DFT results

compound	symmetry	theory	remark	excess enthalpy over a mechanical mixture of Cmmm MnCo3Ga2 and Cmmm VCo3Ga2 [meV/atom]
MnVCo6Ga4	C2/m	mBEEF	doubtful: it includes the strain energy of another functional's geometry	-20.51